{"formula": "amorphous SiO2 with an OH coverage of 4.1 nm⁻²", "case": "etch step (*O)3Si(OH) + H2O(g) → (*O)2Si(OH)2 + *OH (H2O breaking the Si-O back bond), site with one Si atom initially bonded to four O atoms (1.60, 1.63, 1.64, 1.64 Å), 1.45 nm² surface cell", "xc": "transition-state theory on HSE06-D3(BJ)//r2SCAN+rVV10", "remark": "r2SCAN+rVV10 missed its lab check on barriers; a higher saddle may lie on the way; one patch of a glass that a learned potential made; one site of one small amorphous model; the surface is metastable, as it has a lower form", "log10 of the rate of crossing the barrier in s⁻¹ (from the gas at 1 Torr, per free site, 25 °C)": -16.3, "log10 of the rate of crossing the barrier in s⁻¹ (from the gas at 1 Torr, per free site, 250 °C)": -8.6, "log10 of the rate of crossing the barrier in s⁻¹ (from the gas at 1 Torr, per free site, 600 °C)": -4.4, "log10 of the rate constant of crossing the barrier in s⁻¹ (from the adsorbed state, 25 °C)": -14.3, "log10 of the rate constant of crossing the barrier in s⁻¹ (from the adsorbed state, 250 °C)": -2.8, "log10 of the rate constant of crossing the barrier in s⁻¹ (from the adsorbed state, 600 °C)": 3.2}
{"formula": "Si(100)-(2×1):F with one F on each dimer atom", "case": "etch step F2(g) → F (on a further Si and a further Si) + F (on its neighbour Si), with the surface's Si-Si parted (the first reaction of F2 near the Ge-Si dimer bond of (*Si)2(*SiF)GeF; Ge in place of the reacting Si atom), 1.18 nm² supercell", "xc": "transition-state theory on HSE06-D3(BJ)//r2SCAN+rVV10", "remark": "r2SCAN+rVV10 missed its lab check on barriers; another bond may react more easily", "log10 of the rate of crossing the barrier in s⁻¹ (from the gas at 1 Torr, per free site, 25 °C)": -0.4, "log10 of the rate of crossing the barrier in s⁻¹ (from the gas at 1 Torr, per free site, 250 °C)": 1.0, "log10 of the rate of crossing the barrier in s⁻¹ (from the gas at 1 Torr, per free site, 600 °C)": 1.9}
{"formula": "Si(001)-(2×1):H surface, apart from the reacting sites", "case": "reaction Si3H8(g) → Si2H5* + SiH3* (dissociative adsorption; Si2H5 goes to the Ge atom and SiH3 to the Si atom) at the two atoms of one dimer (bare Si and bare Ge), 2.36 nm² supercell", "xc": "transition-state theory on HSE06-D3(BJ)//r2SCAN+rVV10", "remark": "r2SCAN+rVV10 missed its lab check on barriers", "log10 of the rate of crossing the barrier in s⁻¹ (from the gas at 1 Torr, per free site, 400 °C)": 3.6, "log10 of the rate of crossing the barrier in s⁻¹ (from the gas at 1 Torr, per free site, 600 °C)": 2.9, "log10 of the rate of crossing the barrier in s⁻¹ (from the gas at 1 Torr, per free site, 800 °C)": 2.5, "log10 of the rate of crossing the barrier in s⁻¹ (from the gas at 1 Torr, per free site, 1000 °C)": 2.2, "log10 of the rate constant of crossing the barrier in s⁻¹ (from the adsorbed state, 400 °C)": 10.1, "log10 of the rate constant of crossing the barrier in s⁻¹ (from the adsorbed state, 600 °C)": 10.6}